crystal  space group  case  method  remark  rigid ΔW_sep per Cd atom (doped minus pure crystal) [eV]  ideal cleavage strength (rigid separation, estimated at the opening where the r2SCAN stress peaks) [GPa]  relative change in peak traction compared with the pure crystal, estimated at the r2SCAN peak opening [%]
AlN  P63mc  (10-10) cleavage through a layer of substitutional Cd on Al sites, B4 structure, planar density of cadmium atoms 1.62/nm², equivalent to 1 in 4 primitive cells of the plane, zero net cell charge, atomic layers 1.79 Å apart at the cleavage plane, each half ending in Al and N  PBEsol on rescaled r2SCAN geometries  not checked against measurements  -1.73  39.3  -6.7